DFT results

PBEsol + Boltzmann transport run on LaPt (space group Cmcm) (remark: the same calculation in r2SCAN missed its lab check) finished: phonon-limited resistivity at 673 K (along a) = 38.4 μΩ cm, phonon-limited resistivity at 673 K (along b) = 49.7 μΩ cm, phonon-limited resistivity at 673 K (along c) = 27.6 μΩ cm, phonon-limited resistivity at 673 K (averaged over directions) = 36.4 μΩ cm
rev-vdW-DF2 run on SiH₂Cl₂* dissociation to SiHCl₂* + H* at the (111) surface of copper (remark: not checked against measurements) finished: reaction energy (each species adsorbed separately) = -0.40 eV
rev-vdW-DF2 run on one gallium atom on an unsupported 1H-phase TaS₂ monolayer with one sulfur vacancy on the upper side, adatom binding site reached from the lower side (remark: the same calculation in r2SCAN+rVV10 missed its lab check) finished: height above the sheet's mid-plane = -3.40 Å
scalar-relativistic r2SCAN run on single gas-phase pair of neutral Al and Tc atoms, lowest electronic state found, unrestricted calculation finished: net number of unpaired spins (0.2 Å apart) = 2, net number of unpaired spins (0.25 Å apart) = 2, net number of unpaired spins (0.3 Å apart) = 2, net number of unpaired spins (0.35 Å apart) = 2, net number of unpaired spins (0.4 Å apart) = 0.00, net number of unpaired spins (0.45 Å apart) = 0.00
RPBE ΔSCF on r2SCAN+rVV10 geometries run on bare (110) face of RuAl, surface Ru atom (bonded to 6 Al and 4 Ru, and to N of the adsorbate; 0.3 Å above the adsorbate-free surface's top heavy atom; one of 2 alike) beside intact adsorbed Ta(NMe2)5, coverage = 1.00/nm2 (remark: its lab check passed, but had no case like this; at best metastable, as a reacted form is lower) finished: core-level Ru 3d5/2 binding-energy shift (relative to the substrate's own line) = 0.32 eV
HISS run on peroxide center from intrinsic hole trapping (q = +2) in amorphous indium-gallium-zinc oxide with a metal atom ratio of 1:3:6, localized within a few Å of a VBM O site, initial d(O–Zn) = 1.87, 1.91, 1.92 Å, EF = E_CBM, vs. the pristine film (remark: a learned potential made the glass; not checked against measurements, and a related check on crystals missed; one site in one model) finished: formation energy (charge +2) = 5.20 eV
ωB97M-V//ωB97X-D3(BJ) run on gaseous ScCl2(CO), name: carbonyldichloroscandium (remark: not checked against measurements) finished: adiabatic ionization energy = 7.13 eV
DFT-HSE06 run on gallium(III) nitride, Os substituting for Ga (Os(Ga)), net magnetization 0 μB (q = +1), 1 μB (q = 0) (remark: such values missed their lab check) finished: emission width at 0 K (hole capture at charge 0) = 0.39 eV
DFT-PBEsol run on O at the 52.2° Σ75 (3 -4 0)/(2 -11 10) asymmetric GB in bcc Mo, lowest configuration found in the search, areal density 5.37 solute atoms/nm² (remark: not checked against measurements; a lower structure may exist) finished: segregation energy from its most stable site in bulk Mo (negative if bound) (mean per solute atom) = -2.71 eV
HSE06 on r2SCAN+rVV10 geometries run on a free-standing (001) film of 6 cation layers cut from polar orthorhombic (Pca21) HfO2, polar axis c, with 2 NH3 taken up on each face per 26 Å² cell, faces named by its polarization as cut (remark: not checked against measurements) finished: energy of the crystal that it was cut from relative to the bulk monoclinic (P21/c) phase = 72.4 meV per cation
DFT-r2SCAN run on HfO₂ (polar orthorhombic Pca2₁) doped with Mg on 9.38% of the cation sublattice and charge-balanced by vacancies on 4.69% of O sites, fully relaxed (zero stress), one Hf₂₉Mg₃O₆₁ SQS realization, single ferroelectric domain, Voigt axes 1 ∥ long lattice vector and 3 ∥ P counted from fluorite (remark: not checked against measurements; functionals disagree widely) finished: piezoelectric constant e33 = -0.80 C/m²
DD-PBE0 on HSE06 geometries run on β-silicon nitride (space group P6₃/m), interstitial C atom (Cᵢ), charge +1, spin 1/2, about C1 symmetry, nucleus: C with 2 N at 1.36 to 1.50 Å and 1 Si at 1.82 Å, part of the defect and with the most spin finished: isotropic ¹³C hyperfine coupling a = 99.1 MHz, axial ¹³C hyperfine coupling b (A∥ = a + 2b) = 71.5 MHz, net spin on the atom (in its Voronoi cell) = 0.672 electrons
PBEsol (partly with r2SCAN force constants) + T-matrix and Boltzmann transport run on zinc-blende silicon carbide, Ag substituting for Si (Ag(Si)), charge state 0, 3 unpaired spins, defect concentration 1e20 cm⁻³ (remark: the same calculation in r2SCAN missed its lab check; leaves out scattering by the defect's spin or reorientation; may not be converged in the phonon mesh; from a small supercell, whose images affect the defect strongly) finished: lattice thermal conductivity at 300 K (free paths limited by boundaries to 20 nm) = 29.4 W/(m K), lattice thermal conductivity at 300 K (free paths limited by boundaries to 100 nm) = 64.1 W/(m K), lattice thermal conductivity at 300 K (free paths limited by boundaries to 1000 nm) = 102 W/(m K)
HSE06 ΔSCF on r2SCAN+rVV10 geometries run on bare Si(100), with buckled dimers (p(2×2)), N atom (in C2H6N; bonded to 2 C, and to Si of the surface) of reacted SiH3(NMe2) (split into SiH3 (on Si) and C2H6N (on Si)), coverage 0.85 per nm² (remark: not checked against measurements; other products may be lower) finished: core-level N 1s binding-energy shift (relative to N bonded to 2 C and Si in gaseous SiH3(NMe2)) = -1.15 eV
r2SCAN+rVV10 run on IrO₂ (110) surface, no adsorbates, etch step NF3(g) → F (on 1 Ir) + NF2 (on 1 Ir) (NF3 breaking its N-F bond), 1.20 nm² surface cell (remark: not checked against measurements; no saddle was found; the barrier from the intact adsorbed state is unknown) finished: activation barrier (from the start of the path) = 0.00 eV
optB88-vdW//rev-vdW-DF2 run on the reaction CH3O* → CH3* + O* on Si-terminated IrSi(011) (axes b < a < c) (remark: the same calculation in rev-vdW-DF2 missed its lab check) finished: activation barrier from the adsorbed reactant = 2.29 eV